Simulation summary

r2SCAN predicts that orthorhombic AlRh6Ti5 in Immm, No. 71 has a volume of 14 Å³ per atom. r2SCAN predicts that V8GaC4 in P-3m1 has a volume of 11 Å³ per atom.